Simulation summary

compound  space group  system  theory  remark  IP [eV]  lab value
2H-SnS2  #164  freestanding sheet, 3 monolayers  PBE0@PBE  -  7.6  SnS2 (P-3m1): ionisation energy 6.54 eV
2H-MoTe2  #194  freestanding sheet, 3 monolayers  HSE03  -  5.0  MoTe2 (P63/mmc): ionisation energy 4.9 eV ((0001) face, photoemission)
MoSe2  -  sheet, under -1% of biaxial strain in its plane  HSE06@PBE  -  5.4  -
Al3Ga2As3Sb2(010) slab  #8  4.2 Å thin film  PBE  -  5.3  -
ZrSSe  #156  freestanding sheet, 1L  r²SCAN  doubtful  6.2  -
AlInPSb(11-20) slab  #156  6.4 Å thin film  r²SCAN+D3(BJ)  -  5.1  -
wurtzite AlP  P63mc  (10-10) surface, 16.7 Å film  r²SCAN  -  5.9  -
stishovite (SiO2)  #136  (100) surface, 10.6 Å thin film  PBE  -  8.6  SiO2 (amorphous): ionisation energy 9.4 eV
wurtzite GaP(11-20) slab  #186  5.8 Å thin film  PBEsol+D3(BJ)  -  5.7  GaP (F-43m): ionisation energy 5.86 eV
ZnLiPS4(100) slab  #82  5.7 Å thin film  PBEsol  -  6.3  -
In2AlGaSe2Te2  Pm  sheet, 2 layers  r²SCAN+D3(BJ)  doubtful  6.0  -
PbSbO2Br(100) slab  #107  5.9 Å thin film  HSE06@PBE  -  5.9  -
Si(001) slab  -  4.1-Å-thick slab passivated with hydrogen  PBEsol  -  5.6  -
wurtzite MgO(10-10) slab  #186  14.3 Å thin film  HSE06  -  6.5  MgO (Fm-3m): ionisation energy 6.7 eV (MIES)
SiGe  P-3m1  (11-20) surface, 9.9 Å film, hydrogen-capped  r²SCAN  -  4.7  -
MgSn5O6  Pmm2  sheet, 2 layers  HSE06@PBE  doubtful  4.4  -
Ca2PI  R-3m  (11-20) surface, 4.3 Å film  AM05  -  3.5  -
SnO  #31  freestanding sheet, 2 monolayers  PBE+D3(BJ)  -  5.1  SnO (P4/nmm): ionisation energy 4.65 eV (film, p-type, measured in air, photoelectron spectroscopy in air)
AlGa2As3(010) slab  #44  12.1 Å thin film  PBEsol  -  5.1  -
Pt3SSe5  #8  freestanding sheet, 2 monolayers  PBE+D3(BJ)  doubtful  5.1  -
In2AlSb2As  P3m1  (11-20) surface, 4.4 Å film  PBEsol  -  5.0  -
PbF2  -  (001) film, about 8 Å thick  LDA  -  6.7  -
ordered Hf0.5Zr0.5O2(010) slab  #11  5.4 Å thin film  HSE06  -  6.8  -
chalcopyrite SnZnSb2(110) slab  -  8.9 Å thin film  r²SCAN  -  4.7  -